First-principles data

Formula, System, Method, Remark, "Core-level I 3d5/2 binding-energy shift (relative to I bonded to Si in gaseous SiI4, after adding the adsorbate-free surface's work function) [eV]"
"CoSi2(111) (bare, Si-Co-Si termination)", "I atom (bonded to Si and Co of the surface; one of 2 alike) of reacted SiI4 (split into I2Si (on Co and Si) and 2 × I (on Co and Si)), coverage 0.91 per nm²", RPBE ΔSCF on r2SCAN+rVV10 geometries, not checked against measurements; other products may be lower, -1.79